Calculated properties

With r2SCAN+rVV10, we obtain for the reaction TaCl5 → TaCl4* + Cl* at a full inhibitor layer of (dimethylamino)trimethylsilane (bound by SiMe3(NMe2) → SiC5H14N* + ½ H2; 1.9 per nm²), less one molecule per cell, on clean (0001) surface of ruthenium (1.57 nm² supercell) (remark: not checked against measurements) an E(adsorbed products) − E(separated reactants) of -4.41 eV.
With optB88-vdW//r2SCAN+rVV10, we obtain for the reaction Hf(NMe2)4 → Hf(NMe2)3* + NMe2* (Hf(NMe2)4 = tetrakis(dimethylamido)hafnium) on clean (111) surface of iridium (1.02 nm² supercell) (remark: not checked against measurements) an E(adsorbed products) − E(separated reactants) of -3.16 eV.
Calculations on H2O adsorbed on a full inhibitor layer of ethanol (bound by EtOH → C2H5O* + ½ H2; 4.2 per nm²) on clean (111) surface of platinum (at a gas pressure of 10 Pa, in a 1.67 nm² simulation cell) with transition-state theory on rev-vdW-DF2//r2SCAN+rVV10 (remark: r2SCAN+rVV10 missed its lab check on layers' densities and losses) yield a log₁₀ of the equilibrium fractional surface coverage of the undissociated molecule at 250 °C, reactions excluded of -6.3.
Calculations on the reaction Si3H8 → SiH(SiH3)2* + H* (opening one of the surface's Si-Ge bonds) on Si0.5Ge0.5(100)-(2×1):H (1 H per dimer atom) (1.22 nm² supercell) with r2SCAN+rVV10 (remark: one random arrangement of the alloy) yield a final-state (FS) bond length of the new Si–Ge bond of 2.38 Å and a final-state (FS) bond length of the new H–Si bond of 1.49 Å.
Calculations on (2,4-dimethylpentadienyl)(ethylcyclopentadienyl)ruthenium adsorbed on a full inhibitor layer of aniline (bound by aniline → C6H6N* + ½ H2; 5.4 per nm²) on clean (111) surface of copper (1.48 nm² supercell) with r2SCAN+rVV10 yield a nearest-neighbour distance from the molecule's C to inhibitor H of 2.55 Å, a precursor Ru height above the top non-hydrogen atom of the undisturbed layer of 3.8 Å and a net Bader charge of the adsorbed molecule of 0.01 e.
With r2SCAN+rVV10, we obtain for tetrakis(dimethylamido)hafnium adsorbed on a full inhibitor layer of pentanenitrile (bound by BuCN → C5H8N* + ½ H2; 2.7 per nm²), less one molecule per cell, on clean (110) surface of tungsten (1.48 nm² supercell) (remark: not checked against measurements) a molecular ΔE_ads (negative for binding) of -1.06 eV.
Calculations on the reaction O-H* + HfCl4 → O-HfCl3* + HCl at a full inhibitor layer of FC6H4NH2 (bound by FC6H4NH2 + OH* → C6H5NF* + H2O; 3.3 per nm²), less one molecule per cell, on OH-terminated amorphous HfO2 (6.7 OH nm⁻²) (at a gas pressure of 10 Pa, in a 1.19 nm² simulation cell) with transition-state theory on rev-vdW-DF2//r2SCAN+rVV10 (remark: not checked against measurements; one patch of a glass that a learned potential made; with estimated vibrations) yield an Arrhenius activation energy Ea with the adsorbed state as initial state, T = 250 °C of 1.60 eV, a log10 of the rate constant from the adsorbed state in s⁻¹ at 250 °C of -2.3, a common logarithm of the rate coefficient for the reverse process (per second) at 250 °C of 8.0 and a log10 γ (γ = reaction probability per collision) at 250 °C of 0.0.
Calculations on the reaction [C6H6N]* + TiBr4 → Br* + [C6H6N]TiBr3 at a full inhibitor layer of aniline (bound by aniline → C6H6N* + ½ H2; 4.5 per nm²) on clean (100)-oriented TiN surface (at a gas pressure of 10 Pa, in a 1.78 nm² simulation cell) with transition-state theory on rev-vdW-DF2//r2SCAN+rVV10 (remark: not checked against measurements; other bonds change too; with estimated vibrations) yield a log10(net TOF / s⁻¹) at 250 °C, without competing reactions of -19.7, a log10(net TOF / s⁻¹) at 400 °C, without competing reactions of -15.6 and a log10(net TOF / s⁻¹) at 550 °C, without competing reactions of -12.9.
With transition-state theory on rev-vdW-DF2//r2SCAN+rVV10, we obtain for the reaction C3H9OSi* + H* → C3H10OSi at a full inhibitor layer of (dimethylamino)trimethylsilane (bound by SiMe3(NMe2) + H* → SiC3H9* + C2H7N; 2.8 per nm²) on hydroxylated (0001) surface of wurtzite ZnO with 5.6 bridging OH groups per nm² (1.44 nm² supercell) (remark: r2SCAN+rVV10 missed its lab check on layers' densities and losses; the polar slab has an unscreened field) an activation energy from the local Arrhenius slope for gaseous product desorption at 250 °C of 1.30 eV and a log10 k_des (k_des in s⁻¹) for the gaseous product at 250 °C of 5.8.
With transition-state theory on ωB97M-V//r2SCAN+rVV10, we obtain for the reaction MoO2(acac)* + H2 → MoHO2* + Hacac on MoO2(acac)2-exposed amorphous TiO2 (4.1 OH·nm⁻²) carrying O-MoO2(acac)* from reaction with O-H*, with Hacac released (at a gas pressure of 10 Pa, in a 1.46 nm² simulation cell) (remark: not checked against measurements; a higher saddle may lie on the way; one patch of a glass that a learned potential made; the precursor's own reaction is doubtful) an Arrhenius activation energy Ea with the adsorbed state as initial state, T = 250 °C of 1.74 eV, a log10 of the rate constant from the adsorbed state in s⁻¹ at 250 °C of -5.0, a common logarithm of the rate coefficient for the reverse process (per second) at 250 °C of 3.9 and a log10 γ (γ = reaction probability per collision) at 250 °C of -18.1.
Calculations on RuO4 adsorbed on Si(100)-2×1 fully covered by H–Si–Si–NH2 dimers with the same orientation along the row (1.18 nm² supercell) with optB88-vdW//r2SCAN+rVV10 (remark: not checked against measurements; a lower, reacted state exists; an electron probably moves on adsorption) yield a molecular ΔE_ads (negative for binding) of -0.80 eV.
Calculations on Co(CO)3(NO) adsorbed on a full inhibitor layer of (dimethylamino)trimethylsilane (bound by SiMe3(NMe2) + H* → SiC3H9* + C2H7N; 2.8 per nm²) on OH-terminated amorphous SiO2 (4.1 OH nm⁻²) (1.45 nm² supercell) with optB88-vdW//r2SCAN+rVV10 (remark: not checked against measurements; one patch of a glass that a learned potential made; the slab has a lower form) yield a molecular ΔE_ads (negative for binding) of -0.64 eV.
With r2SCAN+rVV10, we obtain for the reaction Ru(chd)(CO)3 → Ru(chd)(CO)2* + CO* (Ru(chd)(CO)3 = tricarbonyl(1,3-cyclohexadiene)ruthenium) on uncovered cubic TaN(100) in a distorted form (1.54 nm² supercell) (remark: a structure isn't fully relaxed; the ideal slab's distortion is peculiar to this cell; the saddle may be that of another motion) a dTS(Ru–C) of the bond cleaved in the reaction of 3.41 Å and a lower bound on the magnitude of the imaginary vibrational frequency at the transition state of 22 cm⁻¹.
With rev-vdW-DF2//r2SCAN+rVV10, we obtain for the reaction HfCp(NMe2)3 → Hf(C5H5)(NMe2)2* + NMe2* (HfCp(NMe2)3 = (cyclopentadienyl)tris(dimethylamido)hafnium) on bare WC(0001), W-terminated (0.88 nm² supercell) (remark: not checked against measurements) an E(adsorbed products) − E(separated reactants) of -2.45 eV.